{"formula": "wurtzite Al0.67Sc0.33N(0001) capacitor with short-circuited Pd(001) electrodes", "case": "8 cation planes thick, ordered alloy with zigzag chains of the rarer cation, fcc Pd strained to fit the film, abrupt single-domain model, planes counted from the interface that the polarization points away from", "xc": "r2SCAN+rVV10", "remark": "not checked against measurements; the electrode is strained by up to 6.7%; an electrode reconstructed", "out-of-plane polar cation-anion offset in cation plane 1 [Å]": 0.42, "out-of-plane polar cation-anion offset in cation plane 2 [Å]": 0.48, "out-of-plane polar cation-anion offset in cation plane 3 [Å]": 0.48, "out-of-plane polar cation-anion offset in cation plane 4 [Å]": 0.48, "out-of-plane polar cation-anion offset in cation plane 5 [Å]": 0.49, "out-of-plane polar cation-anion offset in cation plane 6 [Å]": 0.48}
{"formula": "orthorhombic (Pca2_1) ZrO2(111) ferroelectric capacitor with Ru(0001) electrodes at zero bias", "case": "6 cation planes thick, hcp Ru strained to fit the film, abrupt single-domain model, polarization counted from cubic fluorite, with 1 O added for each outermost cation at its top interface, polarized toward the top interface, planes counted from the interface that the polarization points away from", "xc": "r2SCAN+rVV10", "remark": "not checked against measurements", "out-of-plane polar cation-anion offset in cation plane 1 [Å]": 0.18, "out-of-plane polar cation-anion offset in cation plane 2 [Å]": 0.20, "out-of-plane polar cation-anion offset in cation plane 3 [Å]": 0.19, "out-of-plane polar cation-anion offset in cation plane 4 [Å]": 0.19, "out-of-plane polar cation-anion offset in cation plane 5 [Å]": 0.19, "out-of-plane polar cation-anion offset in cation plane 6 [Å]": 0.18}
{"formula": "tetragonal PbTiO3(001) thin film (space group P4mm) with platinum (001) top and bottom electrodes shorted together", "case": "17 cation planes thick, ending in PbO, fcc Pt strained to fit the film, abrupt single-domain model, with Ba in place of all the outermost cations at its top interface, polarized toward the top interface, planes counted from the interface that the polarization points away from", "xc": "r2SCAN+rVV10", "remark": "not checked against measurements", "out-of-plane polar cation-anion offset in cation plane 1 [Å]": 0.40, "out-of-plane polar cation-anion offset in cation plane 2 [Å]": 0.23, "out-of-plane polar cation-anion offset in cation plane 3 [Å]": 0.34, "out-of-plane polar cation-anion offset in cation plane 4 [Å]": 0.26, "out-of-plane polar cation-anion offset in cation plane 5 [Å]": 0.33, "out-of-plane polar cation-anion offset in cation plane 6 [Å]": 0.26}
{"formula": "a shorted capacitor of tetragonal (P4mm) KNbO3 (001) between Rh-ended RhAl(001) electrodes", "case": "16 cation planes thick, ending in NbO2 below and KO above, CsCl-type RhAl strained to fit the film, abrupt single-domain model, polarized toward the top interface, reached by spontaneous reversal from the opposite polarity, planes counted from the interface that the polarization points away from", "xc": "r2SCAN+rVV10", "remark": "not checked against measurements; the electrode is strained by up to 5.6%", "out-of-plane polar cation-anion offset in cation plane 1 [Å]": 0.07, "out-of-plane polar cation-anion offset in cation plane 2 [Å]": 0.12, "out-of-plane polar cation-anion offset in cation plane 3 [Å]": 0.15, "out-of-plane polar cation-anion offset in cation plane 4 [Å]": 0.10, "out-of-plane polar cation-anion offset in cation plane 5 [Å]": 0.15, "out-of-plane polar cation-anion offset in cation plane 6 [Å]": 0.10}